DFT results

PBEsol on HSE06 geometries predicts that zirconium-site yttrium neighboring hafnium-site scandium in ordered Hf0.5Zr0.5O2 (space group #7) (polar orthorhombic phase, Hf and Zr in alternate (001) planes, charge -1, spin 1/2, about C1 symmetry, nucleus: Y with 8 O at 2.15 to 3.07 Å, part of the defect, 2.37 Å from the atom with the most spin) (remark: this charge is never the stable one) has a local spin population from Voronoi analysis of -0.002 electrons.

PBEsol on HSE06 geometries gives a hydrogen interstitial defect neighboring a phosphorus vacancy in GaP (charge -1, spin 1/2, about Cs symmetry, nucleus: Ga with 4 P at 2.36 to 2.37 Å, 3.96 Å from the atom with the most spin, mean of 2 alike) a local spin population from Voronoi analysis of 0.021 electrons.

PBEsol on HSE06 geometries predicts that lanthanum-site tin in A-La2O3 (charge 0, spin 1/2, about C3v symmetry, nucleus: La with 7 O at 2.38 to 2.76 Å, 5.33 Å from the atom with the most spin, mean of 3 alike) (remark: this charge is never the stable one) has a local spin population from Voronoi analysis of 0.001 electrons.

DD-PBE0 on HSE06 geometries gives silicon-site manganese in zinc blende Si0.5Ge0.5 (an ordered alloy, charge 0, spin 3/2, about C3v symmetry, nucleus: Ge with 3 Si at 2.38 Å and 1 Mn at 2.45 Å, 2.45 Å from the atom with the most spin) (remark: may be spin-contaminated; sensitive to the k-mesh) a local spin population from Voronoi analysis of 0.022 electrons.

PBEsol on HSE06 geometries predicts that Ba on Hf's site next to W on Hf's site in monoclinic HfO2 (space group P21/c) (charge -2, spin 1, about C1 symmetry, nucleus: Hf with 7 O at 1.93 to 2.48 Å, 3.53 Å from the atom with the most spin) has a local spin population from Voronoi analysis of 0.027 electrons.

r2SCAN on HSE06 geometries predicts that C on Si's site next to Cl on C's site in 4H-SiC (space group P63mc) (4H polytype, charge +2, spin 1/2, on the hexagonal site of Si and the quasi-cubic site of C, about Cs symmetry, nucleus: Si with 4 C at 1.88 to 1.94 Å, 3.06 Å from the atom with the most spin, mean of 2 alike) has a local spin population from Voronoi analysis of 0.019 electrons.

PBEsol on HSE06 geometries gives zirconium-site scandium neighboring zirconium-site germanium in monoclinic O2Zr (space group #14) (charge 0, spin 1/2, about C1 symmetry, nucleus: Sc with 6 O at 2.05 to 2.28 Å, part of the defect, 2.85 Å from the atom with the most spin) (remark: a lower, rearranged state exists) a local spin population from Voronoi analysis of 0.005 electrons.

hybrid DFT (HSE06) gives an indium vacancy neighboring phosphorus on the indium site in InP (charge 0, spin 1/2, about Cs symmetry, nucleus: P with 3 In at 2.55 to 2.56 Å, with the most spin) (remark: a lower, rearranged state exists) a local spin population from Voronoi analysis of 0.757 electrons, a s contribution to the site's PAW-sphere spin magnetisation of 0.021 electrons, a p contribution to the site's PAW-sphere spin magnetisation of 0.374 electrons and a d-projected spin magnetization within the atom's PAW sphere of -0.001 electrons.

r2SCAN on HSE06 geometries predicts that aluminum-site chromium in AlN (charge 0, spin 3/2, about Cs symmetry, nucleus: Cr with 4 N at 1.95 to 1.98 Å, part of the defect and with the most spin) has a local spin population from Voronoi analysis of 2.733 electrons.

r2SCAN on HSE06 geometries predicts that Y on Sn's site in rutile SnO2 (space group P42/mnm) (charge 0, spin 1/2, about Cs symmetry, nucleus: Sn with 6 O at 2.03 to 2.08 Å, 4.96 Å from the atom with the most spin, mean of 2 alike) has a local spin population from Voronoi analysis of 0.000 electrons.

PBEsol on HSE06 geometries gives a zinc interstitial defect in Ge (at the measured lattice, charge +1, spin 1/2, about Td symmetry, nucleus: Ge with 4 Ge at 2.44 to 2.45 Å, 5.02 Å from the atom with the most spin, mean of 4 alike) (remark: probably depends on the cell's size) a local spin population from Voronoi analysis of 0.046 electrons.

r2SCAN on HSE06 geometries gives aluminum-site yttrium neighboring aluminum-site hafnium in corundum (Al2O3) (charge 0, spin 1/2, about C3 symmetry, nucleus: Hf with 6 O at 2.04 to 2.14 Å, part of the defect and with the most spin) a local spin population from Voronoi analysis of 0.506 electrons.